DFT results

| Crystal | Symmetry | System | Theory | Remark | Result | measured |
|---|---|---|---|---|---|---|
| monoclinic Ir₂NbMoO₈ | Pm | - | PBE | doubtful | magnetization M 0.11 μB per atom | - |
| MnPSe₃ | - | two-dimensional structure, on the lattice of MnPS3 | PBE | - | magnetization M 0.91 μB per atom | - |
| cubic PtCu₃ | Pm-3m | - | r2SCAN | - | mean atomic volume 12.6 Å³ per atom | - |
| rhombohedral AgBiBr₄ | R-3m | - | PBE+D3(BJ) | - | a-axis lattice constant 4.290 angstrom; cell length c 32.44 angstrom; calculated density 6.133 g/cm^3; mean nearest-neighbour distance 2.910 angstrom | - |
| tetragonal Na₂CdF₂Cl₂ | P4/mmm | - | r2SCAN+D3(BJ) | - | direction-averaged hole mass m_h (harmonic mean) 1.145 mₑ | - |
| rhombohedral Sc₂Nb₂CN₃ | R-3m | - | PET-MAD-S 1.6 (machine-learned potential) | - | B_0 223 GPa | - |
| Be2Ta | Fd-3m | at 12 GPa | r2SCAN | - | DOS within ~0.2 eV of E_F 0.538 states/eV per atom | - |
| hexagonal HfOsSi | P-62m | - | LDA | - | computed band gap E_g 0.00 eV | - |
| rhombohedral InGaCuO₄ | R3m | +1% uniaxial strain along [0001] | PBEsol | - | DOS within ~0.2 eV of E_F 0.352 states/eV per atom; spin polarisation near the Fermi level -83.08 %; maximum local spin moment 0.614 μ_B; E_strain 0.552 meV/atom; uniaxial stress σ (positive in tension) 1.082 GPa | - |
| hexagonal Hf₆ReGa₂ | P-62m | - | PBEsol | - | calculated density 13.37 g/cm^3; mean nearest-neighbour distance 2.789 angstrom; a-axis lattice constant 7.732 angstrom; cell length c 3.352 angstrom; avg. NN distance at the Re site (6 neighbors) 2.652 angstrom | - |
| rhombohedral Au₆CdZrSe₆ | R3 | - | PET-MAD-S 1.6 (machine-learned potential) | without LO-TO splitting | highest phonon wavenumber at q = 0 (without LO–TO splitting) 238 cm^-1 | - |
| TaGa3 | I4/mmm | - | PBE | - | a-axis lattice constant 3.831 angstrom; cell length c 8.750 angstrom; calculated density 10.09 g/cm^3; mean nearest-neighbour distance 2.709 angstrom | a = 3.796, c = 8.704 Å (D022) |
| MgZnO2 | P3m1 | - | PBEsol+U | - | B_0 135 GPa | - |
| BaSrTi2O6 | Fm-3m | -4.5% biaxial strain in the (001) plane | PBE | - | calculated density 5.788 g/cm^3; mean nearest-neighbour distance 2.093 angstrom; shortest Sr–X distance (X in the first shell) 2.691 angstrom; first-shell Sr bond distance (max.) 2.807 angstrom; strain along the (001) plane normal 3.589 % | - |
| monoclinic ordered PdNiSi₀.₅Ge₁.₅ | Pm | -2% biaxial strain in the (001) plane | PBE | - | first-shell Ni bond distance (max.) 2.970 angstrom; strain along the (001) plane normal 2.461 % | - |
| monoclinic AgAl | Pm | +3% biaxial strain in the (001) plane | r2SCAN | - | DOS within ~0.2 eV of E_F 0.277 states/eV per atom; mean in-plane normal stress in the tension-positive convention 4.065 GPa | - |
| trigonal Al₃P₂As | P3m1 | - | PW91 | - | mean atomic volume 21.7 Å³ per atom | - |
| YVS₆ | - | two-dimensional structure, +1.2% biaxial strain in its plane | PBEsol | - | mean nearest-neighbour distance 2.279 angstrom; thickness d from the bottommost to the topmost atom 6.248 angstrom; shortest V–X distance (X in the first shell) 2.398 angstrom; first-shell V bond distance (max.) 2.650 angstrom | - |
| cubic Au₄NBr | P-43m | - | r2SCAN+rVV10 | - | direction-averaged hole mass m_h (harmonic mean) 0.419 mₑ; shear modulus (VRH average) 3.11 GPa; Young's modulus (Voigt–Reuss–Hill average) 9.22 GPa; second-order elastic constant C11 78.77 GPa; second-order elastic constant C12 74.75 GPa | - |
| orthorhombic ordered MoS₀.₅Te₁.₅ | Imm2 | -1% biaxial strain in the (010) plane | r2SCAN+rVV10 | - | computed band gap E_g 0.83 eV | - |
| tetragonal Ca₂FeVO₆ | P4/mmm | - | SevenNet-0 (machine-learned potential) | without LO-TO splitting | highest phonon wavenumber at q = 0 (without LO–TO splitting) 704 cm^-1 | - |
| rhombohedral ordered In₀.₅Ga₀.₅P₀.₅As₀.₅ | R3m | - | PBE | - | formation energy from the elements -0.29 eV atom⁻¹ | - |
| orthorhombic TiVO₄ | Cmmm | on the lattice of TiNbO4 | PBEsol | - | magnetization M 0.17 μB per atom | - |
| Na2Bi2Te3Se | Imm2 | - | MACE-MPA-0 (machine-learned potential) | - | formation energy from the elements -0.55 eV atom⁻¹ | - |